Calculated properties

- Ta2NbB2 [Cmmm], (310) surface: DFT (r2SCAN) vacuum work function 4.45 eV
- Sc4Rh3Ir [P4/mmm], (101) surface: DFT (r2SCAN) vacuum work function 3.62 eV
- Nb5Ni2B5 [Cmcm], (010) surface, ISPIN = 1: DFT (r2SCAN) vacuum work function 4.26 eV
- K4AuO [Cmcm], (021) surface: r2SCAN+rVV10 vacuum work function 2.13 eV
- Zr2S [P63/mmc], (10-10) surface: DFT (r2SCAN) vacuum work function 4.14 eV
- Sc3Ir [Cmcm], (010) surface: r2SCAN+rVV10 vacuum work function 3.48 eV
- YNbB4 [Pmmm], (111) surface: DFT (r2SCAN) vacuum work function 3.67 eV
- OsIr2Al2Ge5 [I4/mmm], (110) surface: DFT (r2SCAN) vacuum work function 4.64 eV